the elementary step CH₂CH* + O* → CH₂C* + OH* on Rh(111) was studied in harmonic transition-state theory on optB88-vdW//rev-vdW-DF2 (remark: the same calculation in rev-vdW-DF2 missed its lab check on barriers), where its log10 of the forward rate constant in s⁻¹ at 200 °C, per site at unit coverages equals 2.1, its log10 of the forward rate constant in s⁻¹ at 300 °C, per site at unit coverages equals 4.1, its log10 of the forward rate constant in s⁻¹ at 400 °C, per site at unit coverages equals 5.5 and its log10 of the backward rate constant in site⁻¹ s⁻¹ at 300 °C and unit coverages equals 2.4.
A Mo atom (bonded to 2 O and 2 Cl, and to O of the surface) of intact adsorbed MoO2Cl2 on Ru(0001), with a quarter layer of O in hcp hollows (2×2) (coverage 0.99 per nm²) was studied in RPBE ΔSCF on r²SCAN+rVV10 geometries (remark: not checked against measurements; at best metastable, as a reacted form is lower; about the mean of a spin-split line; less sure for a transition metal in a compound), where its Mo 3d5/2 core-level shift (CLS) referenced to Mo with 2 O and 2 Cl neighbors in the free MoO₂Cl₂ molecule, with the adsorbate-free substrate's work function added equals -4.80 eV.
Within r²SCAN ΔSCF on r²SCAN+rVV10 geometries, a Cl atom (bonded to Si, and to Hf of the surface; Cl-Si 2.14 Å, Cl-surface Hf 2.99 Å) of intact adsorbed Si(nPr)Cl3 on (1̄11)-oriented monoclinic HfO₂ after surface hydroxylation (2.3 × 10¹⁴ terminal and 2.3 × 10¹⁴ bridging OH groups/cm²) (coverage 0.76 per nm²) (remark: not checked against measurements; at best metastable, as a reacted form is lower) is found to have a core-level Cl 2p3/2 binding-energy shift (relative to Cl bonded to Si in gaseous Si(nPr)Cl3) of -1.24 eV, an initial-state part of the Cl 2p3/2 shift (relative to Cl bonded to Si in gaseous Si(nPr)Cl3) of 0.13 eV and a final-state (screening) part of the Cl 2p3/2 shift (relative to Cl bonded to Si in gaseous Si(nPr)Cl3) of -1.37 eV.
The etch step (*Si)2(*SiH)SiH + H2O(g) → (*Si)2SiH(OH) + *SiH2 (H2O breaking the Si-Si dimer bond) on Si(100) 2×1 with both atoms of every dimer bearing one H (1.18 nm² cell) was studied in RPBE//r²SCAN+rVV10 (remark: r2SCAN+rVV10 missed its lab check on barriers), where its E_a from the adsorbed state equals 1.36 eV, its energy of the transition state relative to the isolated reactants equals 1.47 eV, its energy barrier for the back reaction equals 1.71 eV and its overall energy barrier (largest energy rise from any state to any later state) equals 1.47 eV.
Within PBEsol, rutile TiO₂ with 2 Ti replaced by Al and 1 oxygen vacancy in a supercell of 8 formula units (lowest arrangement found, (110) film at +1% biaxial strain, space group Cm, the ideal rutile cell's axes a ≤ b) (remark: not checked against measurements) is found to have a unit-cell edge length a of 4.556 angstrom, a b-axis lattice constant of 4.556 angstrom, a c of 2.978 angstrom, a formula-unit volume of 30.90 Å³ and a greatest deviation of any interaxial angle from 90° of 1.0 deg.
Within RPBE//rev-vdW-DF2, MoBr₄* → MoBr₃* + Br* on Mo(110) precovered with 5.3 I/nm² (1.12 nm² cell) (remark: the barrier may be too high, as the path starts above the reactants' lowest state; the layer rearranges into a higher form than its reference, and a lower one may exist; the barrier may be too low, as DFT didn't follow the whole path; the clean surface's value is doubtful) is found to have a TS energy shift, covered minus clean surface, gas-referenced of 4.82 eV.
Within B3LYP-D4/C-PCM, the fourth transition state in the aqueous cleavage of the Si-N bond of Si(OH)3-NH2 (a cluster model of silicon nitride) by OH⁻ (3 further explicit waters, etchant at 1 mol/L, associative path; at this point: Si-N breaks) is found to have a Si–N(leaving group) distance of 2.472 angstrom and an absolute value of the imaginary frequency of 160 cm-1.
An O atom (bonded to 2 Ga and 1 Zn at 1.83 to 1.96 Å) in amorphous InGaZnO₄ (a-InGaZnO₄) (defect-free, quenched sample 8) was studied in HSE06 on r²SCAN geometries (remark: such values missed their lab check; a learned potential made the glass), where its electric quadrupole coupling constant C_Q of the O-17 nucleus equals 4.64 MHz.
the gas-phase electron-impact dissociative ionization e + TiF₄(PH₃) → TiF₄⁺ + PH₃ + 2e was studied in ωB97M-V//ωB97X-D3(BJ) (remark: not checked against measurements), where its 0 K thermochemical threshold energy equals 14.55 eV.
The reaction O-H* + O-SiH2I* → (O)2SiH2* + HI (later ligand exchange; following O-H* + SiH2I2 → O-SiH2I* + HI; the grafted Si is bonded to one O of the surface) on amorphous SiO₂ with 4.1 OH/nm² (1.45 nm² cell) was studied in ωB97M-V//r²SCAN+rVV10 with a CCSD(T) cluster correction (remark: not checked against measurements; one patch of a glass that a learned potential made), where its overall reaction energy, products separated equals 0.08 eV, its energy change of reaction up to the adsorbed products equals -0.18 eV and its E_des of the gaseous product equals 0.26 eV.
Within B2GP-PLYP-D3(BJ)//ωB97X-D3(BJ), the gas-phase dissociative ionization e⁻ + PEt → P + C2H5⁺ + 2 e⁻ (remark: not checked against measurements) is found to have a 0 K thermochemical threshold energy of 10.62 eV.
Within r²SCAN+rVV10//rev-vdW-DF2, CH3CCH2 adsorbed on Ni/Si-terminated NiSi(111) (remark: the same calculation in rev-vdW-DF2 missed its lab check) is found to have a formation energy ΔE_f with respect to gaseous CH₄ and H₂ of 1.45 eV.
Within PBEsol, the Ti_W substitutional defect at the (112) symmetric [11̄0]-tilt grain boundary in C11b WSi₂ (one solute atom per 0.82 nm²) (remark: not checked against measurements) is found to have a solute segregation energy to the energetically preferred site from a substitutional site in bulk WSi₂ (negative if bound) of -0.74 eV.
the gas-phase dissociation MoCl2Br3⁻ → MoCl2Br2⁻ + Br was studied in ωB97M-V//ωB97X-D3(BJ) (remark: not checked against measurements; unsure, as CCSD(T) disagrees), where its D(0 K) equals 2.42 eV.
gaseous InMe2(OSiMe3)⁻ (doublet, anion of: dimethyl(trimethylsiloxo)indium) was studied in ωB97X-D3(BJ), where its shortest centre–ligand In–C bond distance equals 2.210 angstrom, its maximum centre-to-ligand In–C distance equals 2.221 angstrom, its distance between In and O equals 2.115 angstrom, its C-In-C bond angle equals 113 deg, its narrowest C–In–O angle equals 102 deg and its widest C–In–O angle equals 104 deg.
Within transition-state theory on ωB97M-V//r²SCAN+rVV10, the etch step (*N)SiF3 + H2O(g) → *NH + SiF3(OH)(g) (H2O breaking the last Si-N back bond; once the site has reacted with 2 HF; the site also has a dative bond) on β-Si3N4(0001) with 6.0 NH2 and 6.0 NH per nm² (1.50 nm² cell) (remark: r2SCAN+rVV10 missed its lab check on barriers; the reference surface relaxed to a lower form) is found to have a log10 of the rate per empty site in s⁻¹ for gas-phase reactant at 1 Torr crossing the barrier at 25 °C of -10.1, a log10 of the rate per empty site in s⁻¹ for gas-phase reactant at 1 Torr crossing the barrier at 250 °C of -5.2, a log10 of the rate per empty site in s⁻¹ for gas-phase reactant at 1 Torr crossing the barrier at 600 °C of -2.5, a log10 of the rate coefficient in s⁻¹ for crossing the activation barrier from the adsorbed state, 25 °C of -7.3, a log10 of the rate coefficient in s⁻¹ for crossing the activation barrier from the adsorbed state, 250 °C of 0.8 and a log10 of the rate coefficient in s⁻¹ for crossing the activation barrier from the adsorbed state, 600 °C of 5.1.
electron-impact cracking of Co(O)H gas to CoO⁺ + H + 2e⁻ was studied in PBE0-D3(BJ)//ωB97X-D3(BJ) (remark: not checked against measurements), where its 0 K thermochemical threshold energy equals 11.05 eV.
CsCl-type ScZn was studied in rev-vdW-DF2 (remark: not checked against measurements), where its Gibbs free energy of formation at 200 °C (harmonic approximation) equals -0.389 eV/atom, its Gibbs free energy of formation at 300 °C (harmonic approximation) equals -0.386 eV/atom and its Gibbs free energy of formation at 400 °C (harmonic approximation) equals -0.383 eV/atom.
Within ωB97X-D3(BJ), gaseous IrHCl (name: chlorohydridoiridium) is found to have a distance between Ir and H of 1.541 angstrom, a distance between Ir and Cl of 2.200 angstrom and a ∠Cl–Ir–H of 103 deg.
Within HISS, ordinary Hf–O bond in the vicinity of the interface of amorphous HfO₂ on amorphous In₂O₃ (2.0 Å into the amorphous HfO2 from interface 1, total charge 0, reaction: Hf-O + H2O → Hf-OH + H-O) (remark: one path at one site in one model; the bonds that change differ from those named; may include a change elsewhere in the stack; not checked against measurements) is found to have an E_IS relative to neutral site + H₂O(g) of -0.14 eV, a relative energy of the transition state (zero: separated neutral site and H₂O gas molecule) of 1.39 eV and a final-state energy relative to the isolated neutral site and gas-phase H₂O of -0.09 eV.
A surface Co atom (bonded to 9 Co, and to C of the adsorbate; level with the adsorbate-free surface's top heavy atom; one of 5 alike) beside reacted Pt(MeCp)Me3 (split into C7H10Pt (on Co) and 2 × CH3 (on Co)) on uncovered (0001) face of cobalt (coverage 1.19 per nm²) was studied in r²SCAN ΔSCF on r²SCAN+rVV10 geometries (remark: its lab check passed, but had no case like this; its calibration, in a metal, may not carry over; other products may be lower; about the mean of a spin-split line), where its Co 2p3/2 XPS peak position on a Fermi-referenced binding-energy scale calibrated with one measured line equals 778.34 eV.
Within r2SCAN, an unsupported 2.96-nm-thick nanosheet with (110) faces, made of Al (Fm3̄m, no. 225) (21 atomic layers, 300 K, current along [1-10], by projection on atomic spheres) is found to have a G_layer/G_total (ballistic, layer 1 from the top) of 5.3 %, a G_layer/G_total (ballistic, layer 2 from the top) of 4.8 %, a G_layer/G_total (ballistic, layer 3 from the top) of 4.6 %, a G_layer/G_total (ballistic, layer 4 from the top) of 4.7 %, a G_layer/G_total (ballistic, layer 5 from the top) of 4.8 % and a G_layer/G_total (ballistic, layer 6 from the top) of 4.6 %.
the reaction Zn(C2H5)(acac)* → Zn(acac)* + C2H5* on Cu(111) (acac: acetylacetonate) was studied in harmonic transition-state theory on RPBE//rev-vdW-DF2 (remark: the reactant is unbound in this method, so this means little), where its log10 of the forward rate constant in s⁻¹ at 200 °C equals 13.0, its log10 of the forward rate constant in s⁻¹ at 300 °C equals 13.0 and its log10 of the forward rate constant in s⁻¹ at 400 °C equals 13.0.
Within scalar-relativistic Hartree-Fock, a pair of neutral Ge and Nb atoms in vacuum (lowest electronic state found, classical scattering by the repulsive part of the potential, by centre-of-mass energy) (remark: not checked against measurements) is found to have a diffusion cross section at 100 eV of 4.47 Å², a diffusion cross section at 300 eV of 2.73 Å², a diffusion cross section at 1000 eV of 1.46 Å² and a diffusion cross section at 3000 eV of 0.784 Å².